PBEsol ΔSCF on r²SCAN+rVV10 geometries run on amorphous HfO2 surface at a coverage of 6.7 F atoms per nm², surface Hf atom (bonded to 3 O and 3 F, and to C of the adsorbate; 2.7 Å below the adsorbate-free surface's top heavy atom) beside intact adsorbed CO, surface concentration Γ = 0.84 nm⁻² (remark: its lab check passed, but had no case like this; one small patch, and a learned potential made the glass; the surface is metastable, as it has a lower form; less sure for a transition metal in a compound) finished: EB(Hf 4f7/2) − EB(substrate Hf 4f7/2) = 0.73 eV